Calculated properties

Within r2SCAN on r2SCAN+rVV10 geometries, a C atom (bonded to 2 O and C) of intact adsorbed acetic acid on OH-terminated amorphous HfO2 (6.7 OH nm⁻²) (adsorbed at a surface density of 0.84 × 10¹⁴ per cm²) (remark: one small patch, and a learned potential made the glass; less sure, as electrons probably drifted into a level that the hole pulls down) is found to have a final-state partial charge on C from Bader analysis, including the charge of the core hole of 0.43 e and an increase in the adsorbate's Bader electron population with the core hole (an overestimate of the charge transfer) of 0.37.
Within r2SCAN on r2SCAN+rVV10 geometries, a C atom (bonded to 3 H and C) of intact adsorbed EtOH on clean Ru(0001) (adsorbed at a surface density of 0.99 × 10¹⁴ per cm²) is found to have an atoms-in-molecules (AIM) charge on C in the ground state of 0.07 e, a final-state partial charge on C from Bader analysis, including the charge of the core hole of -1.11 e and an increase in the adsorbate's Bader electron population with the core hole (an overestimate of the charge transfer) of 0.34.
Within r2SCAN on r2SCAN+rVV10 geometries, a C atom (bonded to 3 H and Al; C-Al 1.94 Å) of intact adsorbed AlMe2Cl on silanol-terminated SiO2 (α-cristobalite, (101) face) with 4.9 single ≡Si–OH sites per nm² (adsorbed at a surface density of 0.61 × 10¹⁴ per cm²) is found to have an atoms-in-molecules (AIM) charge on C in the ground state of -0.76 e, a final-state partial charge on C from Bader analysis, including the charge of the core hole of -1.38 e and an increase in the adsorbate's Bader electron population with the core hole (an overestimate of the charge transfer) of 0.06.
A C atom (in C6H6N; bonded to N and 2 C, and to Mo of the surface) of the adsorbed product of the step aniline → NHPh* + H* (aniline dissociates at a bond to H) on bare Mo(110) (coverage 0.89 per nm²) was studied in r2SCAN on r2SCAN+rVV10 geometries (remark: the product may have lower forms), where its atoms-in-molecules (AIM) charge on C in the ground state equals 0.27 e, its final-state partial charge on C from Bader analysis, including the charge of the core hole equals -0.85 e and its increase in the adsorbate's Bader electron population with the core hole (an overestimate of the charge transfer) equals 0.90.
Within r2SCAN on r2SCAN+rVV10 geometries, a C atom (bonded to O and Co; C-O 1.18 Å, C-Co 1.67 Å) of intact adsorbed CoCp(CO)2 on amorphous Al2O3 with a surface fluorine density of 7.2 nm⁻² (adsorbed at a surface density of 0.90 × 10¹⁴ per cm²) (remark: one small patch, and a learned potential made the glass; the surface is metastable, as it has a lower form; a bond of the surface opens) is found to have an atoms-in-molecules (AIM) charge on C in the ground state of 0.88 e, a final-state partial charge on C from Bader analysis, including the charge of the core hole of 0.31 e and an increase in the adsorbate's Bader electron population with the core hole (an overestimate of the charge transfer) of 0.08.
Within r2SCAN on r2SCAN+rVV10 geometries, a C atom (in C9H24HfN3; bonded to 3 H and N; one of 3 alike) of the adsorbed product of the step O-H* + Hf(NEtMe)4 → O-Hf(NEtMe)3* + HNEtMe on Si(100)-(2×1), with one OH and one H on each dimer, and every OH on the same side of the row (coverage 0.85 per nm²) (remark: the product may have lower forms) is found to have an atoms-in-molecules (AIM) charge on C in the ground state of 0.39 e, a final-state partial charge on C from Bader analysis, including the charge of the core hole of -0.73 e, an increase in the adsorbate's Bader electron population with the core hole (an overestimate of the charge transfer) of 0.12 and a CLS_max − CLS_min for C 1s over like atoms (initial state) of 0.06 eV.
Within DFT (r2SCAN), Nb on Si's site in 4H-SiC (P63mc) (4H polytype, charge +1, on the Si site with 4 C at 1.88 to 1.89 Å) is found to have an average Bader charge of 4 C atoms 2.0 Å from the defect center of -2.41 e, a net Bader charge of one carbon atom located 3.0 Å from the centre of the defect of -2.72 e, an average Bader charge of 9 Si atoms 3.1 Å from the defect center of 2.74 e and an average Bader charge of 2 Si atoms 3.2 Å from the defect center of 2.73 e.